Simulation summary

Crystal & Space group & Method & Resistivity times mean free path, ρλ (in the basal plane) [10⁻¹⁶ Ω m²] & Resistivity times mean free path, ρλ (along c) [10⁻¹⁶ Ω m²] \\
\hline
MoPd2 & R-3m & r²SCAN & 5.339 & 10.60 \\
RhIr2 & I4/mmm & LDA & 3.810 & 4.515 \\